DFT results

Formula  Symmetry  Case  Theory  N(E) within ~0.2 eV of EF [states/eV per atom]  Spin polarization near EF [%]  Maximum atom-resolved spin moment [μB]  Strain-induced change in total energy [meV/atom]  Tension-positive uniaxial stress [GPa]
CoNiAgIr  Pmm2  +1% uniaxial strain along [010]  HSE06  0.333  -16.08  2.351  1.063  2.458